| formula | symmetry | theory | remark | directional harmonic mean hole mass ⟨1/m_h*⟩⁻¹ [m₀] |
|---|---|---|---|---|
| Au2GeO3 | Cc | TASK | doubtful | 2.381 |